Computed values

| formula | symmetry | system | functional | remark | result |
|---|---|---|---|---|---|
| RuAl₈ | - | thin film exposing the (100) face, around 13 Å thick, {110} surface in the parent cubic setting | r2SCAN | - | density of states within about 0.2 eV of the Fermi energy 0.375 states/eV per atom |
| SrInP | - | thin film exposing the (100) face, film thickness ~7 Å, plane indexed on the ordered lattice | HSE06 | doubtful | density of states within about 0.2 eV of the Fermi energy 0.343 states/eV per atom |
| LaYBiTe(112̄0) surface | R3m, #160 | 9.0 Å thick film | r2SCAN | - | density of states within about 0.2 eV of the Fermi energy 0.579 states/eV per atom |
| ZrNi₂Si | - | thin film exposing the (101̄0) face, about 10 Å thick, orientation given in the ordered crystal's axes, with ruthenium in place of the outermost nickel | HSE06 | - | density of states within about 0.2 eV of the Fermi energy 0.318 states/eV per atom |
| Ti₅Ge(100) surface | Cmmm, #65 | 3.9 Å thick film | HSE06 | - | density of states within about 0.2 eV of the Fermi energy 0.678 states/eV per atom |
| Co2Se3 | - | (0001) film, about 10 Å thick, with Fe for the outermost Co | PBEsol | doubtful: the cells may differ in a second way, such as a distortion that only some of them made, so their differences needn't come from the stated change | density of states within about 0.2 eV of the Fermi energy 0.683 states/eV per atom |
| MnAgAl2 | P4/mmm | (110) surface, 7.9 Å film | LDA | - | density of states within about 0.2 eV of the Fermi energy 0.584 states/eV per atom; maximum atom-resolved spin moment 3.412 μ_B |
| CaCuPtGe₂(100) surface | I4̄m2, #119 | 6.3 Å thick film | rev-vdW-DF2 | doubtful | density of states within about 0.2 eV of the Fermi energy 0.634 states/eV per atom |
| TaNiGa | P-62m | - | r2SCAN+rVV10 | - | density of states within about 0.2 eV of the Fermi energy 0.409 states/eV per atom |
| GaAlAsSb(010) surface | Cm, #8 | 5.3 Å thick film | HSE03 | - | density of states within about 0.2 eV of the Fermi energy 0.274 states/eV per atom |
| Zr3Ta2AlC2 | P3m1 | (11-20) surface, 7.9 Å film | r2SCAN+SOC | - | density of states within about 0.2 eV of the Fermi energy 0.660 states/eV per atom |
| Y₃CuGa₂Al₃ | P6̄2m, #189 | - | HSE06 | - | density of states within about 0.2 eV of the Fermi energy 0.376 states/eV per atom |
| La₃In₂Ga₂ | C2/m, #12 | - | HSE12 | - | density of states within about 0.2 eV of the Fermi energy 0.545 states/eV per atom |
| Hf₂Ti₂BiSb(100) surface | I4mm, #107 | 5.9 Å thick film | HSE06 | - | density of states within about 0.2 eV of the Fermi energy 0.830 states/eV per atom |
| MoAl₄(100) surface | I4/m, #87 | 13.1 Å thick film | LDA | - | density of states within about 0.2 eV of the Fermi energy 0.563 states/eV per atom |
| Mn₄CoAl₅(110) surface | P4/mmm, #123 | 7.8 Å thick film | r2SCAN | - | density of states within about 0.2 eV of the Fermi energy 0.519 states/eV per atom; maximum atom-resolved spin moment 3.825 μ_B |
| LaIrGe2 | - | (001) film, about 9 Å thick, with Pt for the outermost Ir | r2SCAN | - | density of states within about 0.2 eV of the Fermi energy 0.415 states/eV per atom |
| TaNiSi | P6̄2m, #189 | - | BEEF-vdW | - | density of states within about 0.2 eV of the Fermi energy 0.742 states/eV per atom |
| Mg₂InBi | Pmmn, #59 | - | LDA | doubtful | density of states within about 0.2 eV of the Fermi energy 0.416 states/eV per atom |
| SrLaSi₃ | Cmcm, #63 | - | HSE06 | - | density of states within about 0.2 eV of the Fermi energy 0.416 states/eV per atom |
| Ni₃CuSn₃(010) surface | Cm, #8 | 8.1 Å thick film | r2SCAN+rVV10 | - | density of states within about 0.2 eV of the Fermi energy 0.602 states/eV per atom |
| Sc3Rh2Pt | P4/mmm | (101) surface, 9.1 Å film | r2SCAN+SOC | - | density of states within about 0.2 eV of the Fermi energy 0.426 states/eV per atom |
| CaHgSn | - | (10-10) film, about 8 Å thick | r2SCAN | - | density of states within about 0.2 eV of the Fermi energy 0.596 states/eV per atom |
| CaIr₂B₂(010) surface | Fddd, #70 | 4.6 Å thick film | HSE06 | doubtful | density of states within about 0.2 eV of the Fermi energy 0.259 states/eV per atom |